DFT results

Formula & Space group & Case & Method & Remark & Result & measured \\
\hline
beta-N4Si3 (0001) surface & - & 5.9 Å thick & GGA-PBEsol & doubtful: it includes the strain energy of another functional's geometry & surface energy 2.78 J/m2 & N4Si3 (phase not stated): mean surface energy = 1.8 J/m² (powder, clean, not oxidised) \\
orthorhombic AlHf3N & Cmcm, orthorhombic & - & MACE-MPA-0 (machine-learned potential) & - & volume 16.6 Å³/atom & - \\